DFT results

At the r²SCAN level, Ba8Au3 in R-3 shows a nearest neighbours (Ba–Au) of 3.26 Å.

According to r2SCAN+U, Mg30AlTiO32 in P4/mmm has a nearest neighbours (Al–O) of 1.87 Å, a nearest neighbours (Mg–O) of 1.98 Å and a nearest neighbours (Ti–O) of 2.23 Å.

At the r²SCAN level, Zr6CON in P4_2nm shows a nearest neighbours (Zr–N) of 2.26 Å, a nearest neighbours (Zr–C) of 2.27 Å and a nearest neighbours (Zr–O) of 2.29 Å.

According to r2SCAN+U, LaMnO4 in I4_1/amd has a nearest neighbours (Mn–O) of 1.69 Å and a nearest neighbours (La–O) of 2.47 Å.

At the r²SCAN level, AcRhRuO6 in P312 shows a nearest neighbours (Ru–O) of 1.94 Å, a nearest neighbours (Rh–O) of 1.99 Å and a nearest neighbours (Ac–O) of 2.52 Å.

According to r²SCAN, Ru2ZrIn in Fm-3m has a nearest neighbours (Ru–In) of 2.79 Å and a nearest neighbours (Ru–Zr) of 2.79 Å.

At the r2SCAN+rVV10 level, C11H8FeN4O7 in P-1 shows a nearest neighbours (O–H) of 0.97 Å, a nearest neighbours (C–N) of 1.16 Å, a nearest neighbours (C–O) of 1.23 Å, a nearest neighbours (C–C) of 1.39 Å and a nearest neighbours (Fe–N) of 2.02 Å.

According to r2SCAN+rVV10, CsAlTe2 in C2/c has a nearest neighbours (Al–Te) of 2.62 Å and a nearest neighbours (Cs–Te) of 3.94 Å.